When a 5-layer stack of BN in Ab Ba Ac Cb Bc stacking (sites lettered from the bottom, anions in capitals) is calculated with optB86b-vdW (remark: not checked against measurements), the lattice constant a (taken from the isolated layer and kept fixed) is 2.510 Å, the binding energy per interface between layers is 25.44 meV Å⁻², the electrostatic potential offset between vacuum plateaus (top minus bottom) is 293.5 mV and the vertical 2D polarization (up is positive) is 2.599 pC/m.

We ran r2SCAN+rVV10 on distorted cubic TaN(100), bare, with adsorbed C<sub>2</sub>H<sub>2</sub> (coverage 0.65 per nm², intact) (remark: the thin slab distorts; the surface is metastable, as it has a lower form; a bond of the surface opens) and found that its adsorbate-induced work function change is 0.10 eV.

When Hg on the Si site (Hg<sub>Si</sub>) in alpha-quartz O<sub>2</sub>Si (P3<sub>2</sub>21, No. 154) (in its lowest form at each charge) is calculated with hybrid DFT (HSE06) (remark: not checked against measurements), the hydrostatic strain-induced shift in formation energy for charge state q = -2 at ΔV/V = -1.5%, with E<sub>F</sub> at the valence band maximum is 77 meV, the hydrostatic strain-induced shift in formation energy for charge state q = -2 at ΔV/V = +1.5%, with E<sub>F</sub> at the valence band maximum is -81 meV, the formation energy at -2% (001) biaxial strain relative to the unstrained crystal, charge state -2, Fermi level at the valence band maximum is 206 meV, the change in defect formation energy at -1% strain under uniaxial stress along [100] for charge state -2, most favorable orientation, Fermi level at the VBM is 8 meV and the change in defect formation energy at +1% strain under uniaxial stress along [100] for charge state -2, most favorable orientation, Fermi level at the VBM is -111 meV.

We ran B2GP-PLYP-D3(BJ)//ωB97X-D3(BJ) on the gas-phase dissociative ionization e⁻ + ZrCl2(OiPr) → ZrCl2⁺ + OiPr + 2 e⁻ (remark: not checked against measurements) and found that its thermochemical threshold at 0 K is 12.71 eV.

When the aqueous Hf(OH)<sub>3</sub>-OHf(OH)<sub>3</sub> + H<sub>2</sub>SO<sub>4</sub> reaction (Hf–O cleavage, HfO<sub>2</sub> cluster model) (3 further explicit waters, etchant at 1 mol/L, its parts already together, a path on which the metal first binds the new group) is calculated with ωB97M-V/SMD//B3LYP-D4 (remark: this method missed its lab check; includes the metal's uptake of water; the metal may hold too few waters; forms with a further bridge, which can be much lower, were left out), the complexation free energy at 25 °C (reactant complex minus separated reactants) is -143.1 kJ/mol, the Gibbs free energy of the first transition state (Hf-O bond formation) relative to the separated reactants at 25 °C is -119.5 kJ/mol, the free energy of intermediate 1 (bond not yet cleaved, new ligand other than water bound to the metal) at 25 °C with respect to the separated reactants is -185.3 kJ/mol, the Gibbs free energy of the second intermediate (bond intact, new non-water ligand on the metal) relative to the separated reactants at 25 °C is -135.2 kJ/mol, the Gibbs energy ΔG of the Hf–O bond-breaking transition state TS3 at 25 °C referenced to infinitely separated reactants is -126.7 kJ/mol and the relative free energy of the product complex (PC) at 25 °C, with the sum of the isolated reactants set to zero is -165.4 kJ/mol.

When Ta_2 on bare Si(100)-p(2×2) with tilted (buckled) dimers (lowest form found, unreacted with the surface) is calculated with DFT-PBEsol (remark: the same calculation in r2SCAN+rVV10 missed its lab check; may include a change of the surface itself; rests on an intact structure that is metastable against reacting with the surface), the energy per atom to break the cluster up completely into isolated adatoms on the surface is -0.36 eV, the single-atom removal energy, referenced to an isolated adatom on the surface is -0.72 eV, the E/atom above the bulk metal is 1.72 eV and the E<sub>b</sub>/n relative to isolated gas-phase atoms (positive = bound) is 7.21 eV.

When electron-impact ion-pair formation from gas-phase MnOF<sub>2</sub> giving MnF<sub>2</sub>⁺ and O⁻ is calculated with r2SCAN-D4//ωB97X-D3(BJ) (remark: not checked against measurements), the thermochemical threshold at 0 K is 12.71 eV.

We ran a collision-limit estimate on r2SCAN-D4//PBE0-D3(BJ) on the gas-phase reaction Zr(SiMe3)(NMe2)3 → Zr(NMe2)3 + SiMe3 (remark: not checked against measurements) and found that its log10(k∞,max/s⁻¹) at 200 °C is -7.0, its log10(k∞,max/s⁻¹) at 300 °C is -2.3 and its log10(k∞,max/s⁻¹) at 400 °C is 0.9.

When the metal atom (of those within 4 Å) whose 1s level changes most at interstitial H (charge +1) in a-InGaZnO (In:Ga:Zn = 1:4:1) is calculated with HSE06 on r2SCAN geometries (remark: such values missed their lab check; a learned potential made the glass; some sites include a lasting rearrangement of the glass), the average absolute value of e²qQ/h (C_Q) for ⁷¹Ga at 7 such sites occupied by gallium is 19.7 MHz, the smallest absolute ⁷¹Ga NQCC (C_Q) across 7 sites where that atom is Ga is 11.0 MHz, the greatest absolute value of e²qQ/h (C_Q) for ⁷¹Ga among 7 such sites occupied by gallium is 27.4 MHz and the standard deviation (1σ) of the magnitude of the ⁷¹Ga quadrupolar coupling constant C_Q over 7 sites where that atom is Ga is 5.3 MHz.

When the gas-phase dissociative electron attachment e⁻ + Mn(MeCp)(CO)3 → Mn(MeCp)(CO)2⁻ + CO is calculated with r2SCAN-D4//ωB97X-D3(BJ) (remark: not checked against measurements; the double hybrid and the other functionals disagree), the thermochemical threshold at 0 K is 0.88 eV.

We ran transition-state theory on optB88-vdW//r2SCAN+rVV10 on the reaction [C5HF6O2]* + MoO2Cl2 → Cl* + [C5HF6O2]MoO2Cl at a full inhibitor layer of hexafluoroacetylacetone (enol) (bound by Hhfac + NH2* → C5HO2F6* + NH3; 1.7 per nm²), less one molecule per cell, on a-Si<sub>3</sub>N<sub>4</sub> with 4.3 NH<sub>2</sub>/nm² and 4.3 NH/nm² (1.16 nm² cell, gas at 10 Pa) (remark: not checked against measurements; its edge-sharing tetrahedra may be unusually reactive; one patch of a glass that a learned potential made; the slab has a lower form; with estimated vibrations) and found that its log10(r<sub>net</sub> / s⁻¹) per site at 250 °C, competing reactions neglected is -13.0, its log10(r<sub>net</sub> / s⁻¹) per site at 400 °C, competing reactions neglected is -10.2 and its log10(r<sub>net</sub> / s⁻¹) per site at 550 °C, competing reactions neglected is -8.3.

When a free-standing (001) film of 6 cation layers cut from polar orthorhombic (Pca21) ZrO2 (polar axis c, with 1 H2O taken up on each face per 27 Å² cell, faces named by its polarization as cut) is calculated with HSE06 on r2SCAN+rVV10 geometries (remark: not checked against measurements; the film left that phase as it relaxed, and what it became depends on the search; sensitive to the arrangement of H), the ΔE<sub>vac</sub> (P+ surface minus P− surface) is -0.09 eV.

We ran r2SCAN + a Boltzmann size-effect model on CaNi2P2 (I4/mmm) ((111) top surface, current in that plane and perpendicular to [1-10], single crystal with fully diffuse surfaces) (remark: not checked against measurements; its bulk resistivity comes from a calculation that missed its lab check) and found that its ρ(295 K) of a square wire, w = h = 5 nm is 28.6 micro-ohm cm, its ρ(295 K) of a square wire, w = h = 10 nm is 19.0 micro-ohm cm and its ρ(295 K) of a square wire, w = h = 20 nm is 14.3 micro-ohm cm.

When 4H-type BaZrO<sub>3</sub> (stress-free, space group P31c) is calculated with r2SCAN+rVV10 (remark: not checked against measurements; the 4H hexagonal cell's phonons weren't tested), the mean barium–ligand distance is 2.890 Å, the Ba-site ECoN is 8.6, the mean zirconium–ligand distance is 2.099 Å and the Zr-site ECoN is 6.

When a free-standing 1.93 nm thick (001) film of Al3Ti (I4/mmm) (D022 structure, 9 atomic layers, both faces Al-terminated) is calculated with RPBE on rescaled r2SCAN geometries, the N(E<sub>F</sub>) is 0.433 states/(eV atom).

We ran r2SCAN ΔSCF on r2SCAN+rVV10 geometries on a B atom (bonded to 3 F, and to N of the surface) of intact adsorbed BF3 on clean (100) surface of TiN (coverage 0.86 per nm²) (remark: not checked against measurements) and found that its ΔE<sub>B</sub>(B 1s) relative to B bound to 3 F in BF<sub>3</sub>(g), with the adsorbate-free work function φ added to the Fermi-referenced E<sub>B</sub> is -5.83 eV, its initial-state B 1s binding energy shift (vs. B bound to 3 F in gaseous BF<sub>3</sub>, work function of the adsorbate-free surface added) is -1.89 eV and its B 1s binding-energy shift due to final-state effects, relative to boron bonded to 3 fluorine atoms in gaseous BF<sub>3</sub>, after adding the work function of the surface without adsorbates is -3.94 eV.

We ran r2SCAN on r2SCAN+rVV10 geometries on the reaction Zn-O + H2O → Zn-OH + H-O of one molecule with one Zn-O bond in amorphous Zn2SiO4 (lowest found in a search over such bonds) (remark: the same calculation in r2SCAN+rVV10 missed its lab check on reaction energies; a learned potential made the glass; the search is unsure in glasses with a metal; includes a settling of the glass itself) and found that its energy of reaction from the separated gas molecule and glass, negative when energetically favored is -1.35 eV.

We ran r2SCAN with semicore states on an O atom (bonded to 4 In at 2.15 to 2.24 Å) in a-InGaZnO (In:Ga:Zn = 2:1:2) (defect-free, quenched sample 3) (remark: such values missed their lab check; a learned potential made the glass) and found that its C_Q (e²qQ/h) of ¹⁷O is 2.40 MHz.

When CHF<sub>3</sub> on the chlorinated rutile TiO<sub>2</sub>(110) surface carrying 2.6 terminal and 2.6 bridging Cl atoms per nm² (coverage 0.87 per nm², intact) is calculated with RPBE-D3//r2SCAN+rVV10 (remark: not checked against measurements; depends on the slab's thickness), the binding energy to the surface (negative if bound) is -0.29 eV.

When the surface dissociation step AlH(CH<sub>3</sub>)<sub>2</sub>* + * → Al(CH<sub>3</sub>)<sub>2</sub>* + H* on Al/Co-terminated CoAl(110) is calculated with harmonic transition-state theory on rev-vdW-DF2 (remark: this method missed its lab check on barriers; it probably has a faster way to split), the log10 k<sub>fwd</sub> (s⁻¹) at 200 °C is 13.0, the log10 k<sub>fwd</sub> (s⁻¹) at 300 °C is 13.1, the log10 k<sub>fwd</sub> (s⁻¹) at 400 °C is 13.1, the 300 °C reverse rate constant per site at unit coverages, log10(k/s⁻¹) is 12.4 and the log10 of the reactive sticking coefficient at 300 °C is 0.0.

When the gas-phase reaction HfCl3(OiPr) → HfHCl3 + Me2CO is calculated with transition-state theory on ωB97M(2)//ωB97M-V (remark: not checked against measurements; the saddle lies below the separated products), the common logarithm of the unimolecular rate coefficient in the high-pressure limit (s⁻¹), 200 °C is -10.4, the common logarithm of the unimolecular rate coefficient in the high-pressure limit (s⁻¹), 300 °C is -5.4 and the common logarithm of the unimolecular rate coefficient in the high-pressure limit (s⁻¹), 400 °C is -2.5.

When Pca2₁ Hf<sub>0.5</sub>Zr<sub>0.5</sub>O<sub>2</sub> with 6.25% Mg on cation sites, compensated by vacancies on 3.12% of O sites ((111) film at 0% biaxial strain, one quasi-random Hf15Zr15Mg2O62 cell, single domain, axis 1 the long one and 3 along the polarization as counted from fluorite) is calculated with r2SCAN+rVV10 (remark: not checked against measurements), the effective piezoelectric coefficient d<sub>33</sub>,f of a clamped film along the film normal is -0.36 pm/V.

When the elementary step *CH<sub>2</sub>C(CH)N → *CH<sub>2</sub>CCH + *N on the Ni/Si-terminated (010) facet of NiSi in the cell setting with b < a < c is calculated with rev-vdW-DF2 (remark: this method missed its lab check), the activation energy from the adsorbed reactant is 1.38 eV.

We ran rev-vdW-DF2 on r2SCAN+rVV10 geometries on GaSe monolayer, free-standing, with one top-side Se point vacancy and one Sb atom (remark: the same calculation in r2SCAN+rVV10 missed its lab check; may not be converged) and found that its E<sub>sheet</sub> + E<sub>free</sub> atom − E<sub>sheet</sub>+atom at the most stable site is 2.99 eV, its transition-state energy relative to the isolated atom, for passage through the sheet is 0.26 eV, its ΔE<sub>min</sub> (ref. adatom on pristine sheet) is -2.74 eV and its energy at the top of the pass-through path measured from the adatom state on the pristine monolayer is 0.51 eV.